DFT results

Crystal  Case  Theory  Remark  Result
amorphous In-Ga-Zn oxide (In:Ga:Zn = 3:1:1)  O atom (bonded to 3 In at 2.08 to 2.26 Å), defect-free, quenched sample 5  LAK on r2SCAN geometries  such values missed their lab check; a learned potential made the glass  ¹⁷O C_Q -3.72 MHz
amorphous Ga-Zn oxide (Ga:Zn = 1:1)  O atom (bonded to 2 Ga and 1 Zn; to 2 Ga and 2 Zn without the defect; 4.00 Å from the defect) at interstitial H (charge -1; as H on metal; nearest metals Zn at 1.6 Å, Zn at 1.7 Å, Ga at 2.8 Å, Ga at 3.3 Å and Zn at 3.4 Å)  HSE06 on r2SCAN geometries  such values missed their lab check; a learned potential made the glass; usually not the lowest form at this charge; includes a lasting rearrangement of the glass  ¹⁷O C_Q 5.82 MHz
amorphous indium gallium zinc oxide with an atomic ratio of In:Ga:Zn = 1:1:2  O atom (bonded to 1 Ga and 2 Zn; to 1 Ga and 3 Zn without the defect; 2.87 Å from the defect) at an O vacancy holding two H (charge 0; as two H on metals; the missing O was bonded to 1 In, 1 Ga and 2 Zn; nearest metals In at 2.1 Å, Zn at 2.1 Å, Zn at 2.1 Å, Ga at 2.5 Å and Zn at 3.4 Å)  r2SCAN meta-GGA  such values missed their lab check; a learned potential made the glass  ¹⁷O C_Q 5.75 MHz; EFG tensor asymmetry 0.51
amorphous In-Ga-Zn oxide (In:Ga:Zn = 10:1:1)  O atom (bonded to 3 In; 1.74 Å from the defect) at interstitial H (charge -1; as a hydroxyl; nearest metals In at 2.3 Å, Zn at 2.4 Å, In at 2.5 Å, In at 2.7 Å and In at 2.9 Å)  r2SCAN meta-GGA  such values missed their lab check; a learned potential made the glass; it may ionize in a larger cell; metals trap two of the electrons, and in HSE06 such forms are almost never as stable as charge +1; includes a lasting rearrangement of the glass  ¹⁷O C_Q 4.63 MHz; EFG tensor asymmetry 0.16